Calculations on Sr<sub>2</sub>PtTl<sub>4</sub>In<sub>4</sub> [P4/mmm] with DFT-r2SCAN yield a density of 9.20 g/cm^3, a signed distance to the hull of all other phases (positive above) of 45 meV atom⁻¹, an E<sub>coh</sub> per atom of 2.89 eV/atom and a N(E<sub>F</sub>) of 0.43 per eV per atom.

Calculations on K<sub>4</sub>Ti<sub>3</sub>S<sub>14</sub> [C2/c] with r²SCAN+rVV10 yield a density of 2.54 g/cm^3, a signed distance to the hull of all other phases (positive above) of -34 meV atom⁻¹ and an E<sub>coh</sub> per atom of 4.10 eV/atom.

Calculations on ThRh2Ge2 [I4/mmm] with DFT-r2SCAN yield a density of 10.69 g/cm^3, an E<sub>coh</sub> per atom of 5.84 eV/atom and a N(E<sub>F</sub>) of 0.642 per eV per atom.

Calculations on LiNiSi2 [Cmcm] with DFT-PBE yield a density of 3.87 g/cm^3, a signed distance to the hull of all other phases (positive above) of -49 meV atom⁻¹, an E<sub>coh</sub> per atom of 4.28 eV/atom and a N(E<sub>F</sub>) of 0.22 per eV per atom.

With r²SCAN+rVV10, we obtain for SbTeI [C2/m] a density of 5.84 g/cm^3, a signed distance to the hull of all other phases (positive above) of -27 meV atom⁻¹ and an E<sub>coh</sub> per atom of 2.51 eV/atom. In the lab, SbTeI (orthorhombic) shows a density of 5.96 g/cm³ (X-ray density).

With DFT-r2SCAN, we obtain for ordered Ba<sub>0.25</sub>Ca<sub>0.75</sub>Hg [P4/mmm] a density of 7.68 g/cm^3, a signed distance to the hull of all other phases (positive above) of 15 meV atom⁻¹, an E<sub>coh</sub> per atom of 1.85 eV/atom and a N(E<sub>F</sub>) of 0.58 per eV per atom.

With DFT-PBEsol, we obtain for SrPb4Er4Se11 [C2/m] a density of 7.48 g/cm^3.

Calculations on InCl [Cmcm] with r²SCAN+rVV10 yield a density of 4.44 g/cm^3, a signed distance to the hull of all other phases (positive above) of 7 meV atom⁻¹ and an E<sub>coh</sub> per atom of 2.98 eV/atom. In experiments on it, the density is 4.18 g/cm³ (red form). In experiments on InCl (P213), the cohesive energy is 2.95 eV per atom.

With DFT-PBE, we obtain for Os<sub>4</sub>Rh<sub>3</sub>B<sub>4</sub> [Fmmm] a density of 14.58 g/cm^3, a signed distance to the hull of all other phases (positive above) of 273 meV atom⁻¹, an E<sub>coh</sub> per atom of 6.88 eV/atom and a N(E<sub>F</sub>) of 0.66 per eV per atom.

Calculations on LiGaH<sub>4</sub> [I4<sub>1</sub>] with DFT-r2SCAN yield a density of 2.03 g/cm^3, a signed distance to the hull of all other phases (positive above) of 42 meV atom⁻¹ and an E<sub>coh</sub> per atom of 2.41 eV/atom.

Calculations on NaBaPdH<sub>3</sub> [P6<sub>3</sub>/mmc] with DFT-r2SCAN yield a density of 4.64 g/cm^3, a signed distance to the hull of all other phases (positive above) of -8 meV atom⁻¹ and an E<sub>coh</sub> per atom of 2.88 eV/atom.

With DFT-r2SCAN, we obtain for TlBa<sub>2</sub>TeO<sub>6</sub> [I4/m] a density of 7.41 g/cm^3, a signed distance to the hull of all other phases (positive above) of 14 meV atom⁻¹, an E<sub>coh</sub> per atom of 4.53 eV/atom and a N(E<sub>F</sub>) of 0.12 per eV per atom.

With DFT-r2SCAN, we obtain for NaTaWB<sub>6</sub> [R3m] a density of 9.31 g/cm^3, a signed distance to the hull of all other phases (positive above) of 32 meV atom⁻¹, an E<sub>coh</sub> per atom of 6.40 eV/atom and a N(E<sub>F</sub>) of 0.07 per eV per atom.

With r²SCAN+rVV10, we obtain for ScSiH [Cmcm] a density of 3.32 g/cm^3, a signed distance to the hull of all other phases (positive above) of 14 meV atom⁻¹, an E<sub>coh</sub> per atom of 4.46 eV/atom and a N(E<sub>F</sub>) of 0.17 per eV per atom.

With r²SCAN+rVV10, we obtain for β-TeI a density of 5.46 g/cm^3, a signed distance to the hull of all other phases (positive above) of 0 meV atom⁻¹ and an E<sub>coh</sub> per atom of 2.07 eV/atom. In the lab, it shows a density of 5.56 g/cm³ (β, single crystal, X-ray density, X-ray diffraction).

Calculations on NaAg<sub>6</sub>Te<sub>4</sub> [I4/mmm] with r²SCAN+rVV10 yield a density of 7.04 g/cm^3, a signed distance to the hull of all other phases (positive above) of 55 meV atom⁻¹, an E<sub>coh</sub> per atom of 2.92 eV/atom and a N(E<sub>F</sub>) of 0.26 per eV per atom.